Computed values

According to DFT (PBEsol), Zn3IrZr4 [Pmmm, No. 47] has a D_calc of 8.870 g/cc, an average nearest-neighbor distance of 2.835 Å, an a of 3.613 Å, a unit-cell parameter b of 4.426 Å, a lattice parameter c of 8.820 Å and an average first-shell bond length around the Zr site of 3.007 Å.
At the HSE06+D3 level, KSbI4 [C2/m, No. 12] ((100) in-plane biaxial strain of +1.5%) shows a calculated E_gap of 2.0 eV.
According to r2SCAN meta-GGA, InCd2Sc3 [P4/mmm, No. 123] ((100) in-plane biaxial strain of -1.2%) has a lattice parameter c of 10.49 Å, a D_calc of 5.992 g/cc, an average nearest-neighbor distance of 3.048 Å, a distance from cadmium to the closest atom in its first coordination shell of 3.037 Å, a maximum distance from Cd to its first-shell neighbors of 3.053 Å and a relative change in the (100) interplanar spacing of 1.808 %.
At the HSEsol level, InCaSbSe [R3m, No. 160] shows a calculated direct gap Eg,dir of 1.115 eV.
According to mTASK, NaSrHgBi [F-43m] (-4.5% biaxial strain in the (001) plane) has an electron effective mass of 0.23 m_0.
According to DFT-LDA, Zn2Be2NaP3 [R3m, No. 160] (R3m-type order, 50% pairs of dissimilar atoms) (remark: doubtful: it includes the strain energy of another functional's geometry) has a configurational energy relative to the ordered R-3m structure containing 67% unlike pairs of -14.95 meV per atom.
According to rMS-RPBEl, AgAl2S4 [P-42m] has a density of states within about 0.2 eV of the Fermi energy of 0.655 states/eV per atom.
According to DFT-LDA, ScBi2SbTe6 [Pm, No. 6] (remark: doubtful) has an electron effective mass of 0.27 m_0.
At the DFT (PBEsol) level, ordered Hg0.75Cd0.25S [Amm2, No. 38] (same cell size and shape as Hg3ZnS4) shows an average nearest-neighbor distance of 2.486 Å and a mean distance d_avg of the 4 nearest atoms from the Cd site of 2.479 Å.
According to DFT-LDA, Cd4MgSeTe4 [R3m, No. 160] has an electron effective mass of 0.06 m_0.
At the r2SCAN meta-GGA level, ZnAu2SiSe2Te2 [C2, No. 5] shows an orientationally averaged effective hole mass (harmonic average) of 1.064 m_0, an arithmetic mean of the Voigt and Reuss shear moduli of 16.05 GPa, an E_Hill of 42.31 GPa, a polycrystalline Poisson's ratio ν (Hill average) of 0.318 and a longitudinal wave velocity of the polycrystalline aggregate of 2.917 km/s.
According to HSE06+D3, W2ZrO8 [P-3m1, No. 164] has an electron effective mass of 0.77 m_0.
At the LDA+U level, Ga2MnS2Se2 [P1, No. 1] shows a magnetic moment of 0.7 Bohr magnetons per atom.
At the N12 level, Ga6InAs3Sb4 [R3m, No. 160] shows a calculated E_gap of 0.0 eV.
According to r2SCAN+rVV10, NbHf2Se3Te3 [P3m1, No. 156] ((0001) in-plane biaxial strain of -2%) has an average volume per atom of 26 Å3/atom.
At the optB88-vdW level, Cu5Ge [R32] shows a density of states within about 0.2 eV of the Fermi energy of 0.275 states/eV per atom.
According to HSE06 hybrid DFT, CdGeI4 [C2/m, No. 12] (pressurized to 2 GPa) has a calculated direct gap Eg,dir of 2.735 eV.
At the rVV10 level, C24H15AsF6O8S8 [P-1, No. 2] (remark: doubtful: the gap is so narrow that the bands may be crossed or inverted) shows a calculated direct gap Eg,dir of 0.072 eV.
According to DFT (PBEsol), Ga2MgSe4 [P-42m, No. 111] has an average volume per atom of 25 Å3/atom.
According to optB86b-vdW, PtPdAgIn [Pmmm] (remark: doubtful: it includes the strain energy of another functional's geometry) has an E_f of -0.3 eV atom⁻¹.
At the HSE12s level, Pt3Co7Fe2 [Cm, No. 8] (same cell size and shape as Fe2Co7Ni3) shows a magnetic moment of 1.8 Bohr magnetons per atom.
According to SCAN, AlFeGe [I4mm, No. 107] has a density of states within about 0.2 eV of the Fermi energy of 0.189 states/eV per atom, an average Fermi velocity of 5.418 10⁵ m/s, a spin polarisation of the electronic states near the Fermi level of 100 % and a largest atomic spin magnetic moment of 1.216 Bohr magnetons.
According to DFT (PBEsol), Cd4S2SeTe [P3m1, No. 156] has a compression modulus of 53 GPa.
At the SevenNet-l3i5 (machine-learned potential) level, La6Cu2ZnAg3 [I4mm] shows an arithmetic mean of the Voigt and Reuss shear moduli of 14.82 GPa, an E_Hill of 40.44 GPa, an elastic stiffness c11 of 71.75 GPa, an elastic stiffness c12 of 34.33 GPa, an elastic stiffness c13 of 42.64 GPa and an elastic stiffness c33 of 66.03 GPa.